DFT results

formula	space group	case	method	remark	magnetization M [μ_B/atom]
Ni4N	Pm-3m	-2.4% biaxial strain in the (001) plane, other dimensions held	HSE06 hybrid DFT	doubtful: the cells may be in different spin or electronic states, so their differences needn't come from the stated change	0.46
WFe3	Pm-3m	-	GGA-PBEsol	-	0.44
V2MnIr2Ru	I4mm	-	r2SCAN meta-GGA	doubtful: it relaxed to a cell whose proportions differ from the given one's by over 8%	1.09
MgVO3	Cmcm	+1.6% biaxial strain in the (100) plane	HISS	-	0.20